DFT results

Calculations on a C atom (in C2H6Al; bonded to 3 H and Al; one of 2 alike) of reacted AlMe3 (split into C2H6Al (on F and O) and CH3 (on Si)) on amorphous SiO2 with 4.1 F per nm² (coverage 0.69 per nm²) with HSE06 ΔSCF on r²SCAN+rVV10 geometries (remark: its lab check passed, but had no case like this; one small patch, and a learned potential made the glass; the surface is metastable, as it has a lower form; other products may be lower) yield a core-level C 1s binding energy (from the vacuum level of the adsorbate-free surface, calibrated to one measured line) of 289.60 eV.
Calculations on a C atom (in C10H9Co2O4; bonded to O and Co, and to 2 Ru and Al of the surface) of reacted dicobalt hexacarbonyl tert-butylacetylene (split into C10H9Co2O4 (on Al and Ru), 2 × CO (on Ru) and H (on Ru)) on bare, unpassivated (110) RuAl (surface coverage 1.00 nm⁻²) with RPBE ΔSCF on r²SCAN+rVV10 geometries (remark: its lab check passed, but had no case like this; other products may be lower) yield a core-level C 1s binding energy (from the Fermi level, calibrated to one measured line) of 285.39 eV.
With PBEsol ΔSCF on r²SCAN+rVV10 geometries, we obtain for a C atom (in C3H11AlN; bonded to 3 H and N; one of 3 alike) of reacted AlH3(NMe3) (split into C3H11AlN (on Cu) and H (on Cu)) on adsorbate-free Cu(111) (surface coverage 1.14 nm⁻²) (remark: its lab check passed, but had no case like this; other products may be lower; the hole is probably overscreened in this small cell) a core-level C 1s binding energy (from the Fermi level, calibrated to one measured line) of 286.84 eV.
With PBEsol ΔSCF on r²SCAN+rVV10 geometries, we obtain for a C atom (bonded to 3 H and N; one of 8 alike) of intact adsorbed Ti(NMe2)4 on bare Si(100), with buckled dimers (p(2×2)) (coverage 0.85 per nm²) (remark: its lab check passed, but had no case like this; partly dissociated, with a bond stretched by over 18%) a core-level C 1s binding energy (from the vacuum level of the adsorbate-free surface, calibrated to one measured line) of 290.55 eV.
With HSE06 ΔSCF on r²SCAN+rVV10 geometries, we obtain for a C atom (bonded to 3 H and Si; one of 3 alike) of intact adsorbed SiMe3Cl on amorphous Al<sub>2</sub>O<sub>3</sub> with 7.2 F atoms/nm² (surface coverage 0.90 nm⁻²) (remark: its lab check passed, but had no case like this; one small patch, and a learned potential made the glass; the surface is metastable, as it has a lower form) a core-level C 1s binding energy (from the vacuum level of the adsorbate-free surface, calibrated to one measured line) of 290.36 eV.
With HSE06 ΔSCF on r²SCAN+rVV10 geometries, we obtain for a C atom (bonded to H, O and C, and to N of the surface) of intact adsorbed butanal on amorphous Si<sub>3</sub>N<sub>4</sub> (NH<sub>2</sub>: 4.3 nm⁻², NH: 4.3 nm⁻²) (surface coverage 0.86 nm⁻²) (remark: its lab check passed, but had no case like this; one small patch, and a learned potential made the glass; the surface is metastable, as it has a lower form; at best metastable, as a reacted form is lower) a core-level C 1s binding energy (from the vacuum level of the adsorbate-free surface, calibrated to one measured line) of 291.25 eV.
With PBEsol ΔSCF on r²SCAN+rVV10 geometries, we obtain for a C atom (in CO; bonded to O, and to 3 Mo of the surface) of reacted tricarbonyl(2,3-dimethylbutadiene)ruthenium (split into C8H10O2Ru (on Mo and O) and CO (on Mo)) on Mo(110), with half a layer of O in threefold hollows (2×1) (coverage 0.89 per nm²) (remark: its lab check passed, but had no case like this; other products may be lower) a core-level C 1s binding energy (from the Fermi level, calibrated to one measured line) of 285.43 eV.
With HSE06 ΔSCF on r²SCAN+rVV10 geometries, we obtain for a C atom (bonded to H and 2 N; C-N 1.33 to 1.34 Å) of intact adsorbed 1,2,4-triazole on amorphous HfO2 with 6.7 OH per nm² (coverage 0.84 per nm²) (remark: its lab check passed, but had no case like this; one small patch, and a learned potential made the glass; less sure, as electrons probably drifted into a level that the hole pulls down) a core-level C 1s binding energy (from the vacuum level of the adsorbate-free surface, calibrated to one measured line) of 291.95 eV.